HCHO* → CH2* + O* on acac-precovered Ru(0001) (2.5 acac/nm²), 1.59 nm² cell, acac: acetylacetonate | rev-vdW-DF2 (remark: this method missed its lab check on clean surfaces' barriers; the barrier may be too high, as the path starts above the reactants' lowest state; any barrier to entering the layer is left out) | saddle-point energy with respect to the gaseous reactant: -0.40 eV
elementary step RhH(CO)4* → Rh(CO)4* + H* on CO-covered Rh(111) with 6.0 preadsorbed CO per nm², 1.01 nm² of surface per periodic cell | RPBE//rev-vdW-DF2 (remark: the layer rearranges into a higher form than its reference, and a lower one may exist; any barrier to entering the layer is left out) | saddle-point energy with respect to the gaseous reactant: -0.80 eV
elementary step SiH3CH3* ⟶ CH3* + SiH3* on CoSi2(111) (Si termination) precovered with 6.3 CH2CHCH2/nm², 1.12 nm² of surface per periodic cell | optB88-vdW//rev-vdW-DF2 (remark: the same calculation in rev-vdW-DF2 missed its lab check on clean surfaces' barriers; the barrier may be too high, as the path starts above the reactants' lowest state; a structure isn't fully relaxed; the surface itself rearranges; the layer rearranges into a higher form than its reference, and a lower one may exist; the search may have missed a lower arrangement of the layer; the barrier may be too low, as DFT didn't follow the whole path) | saddle-point energy with respect to the gaseous reactant: 2.85 eV
the reaction SiH3CH3* → SiH2CH3* + H* on Si-terminated Mo3Si(110) precovered with 17.7 F per nm², 1.35 nm² cell | RPBE//rev-vdW-DF2 (remark: the surface itself rearranges; the layer rearranges into a higher form than its reference, and a lower one may exist) | saddle-point energy with respect to the gaseous reactant: 3.27 eV